DFT results

Task: estimate the PBEsol result for V2CrMoPt8 (space group Fmmm, No. 69) (remark: not the ground state).
Answer: mixing enthalpy with respect to Pmmm VMoPt$_{4}$ and Pmmm VCrPt$_{4}$ -3.028 meV/atom, Poisson's ratio from the Hill-averaged bulk and shear moduli 0.286, aggregate compressional wave velocity V$_{P}$ 5.141 km/s, transverse elastic wave velocity in the polycrystal 2.813 km/s and Debye temperature Θ$_{D}$ from the average sound velocity 384.8 K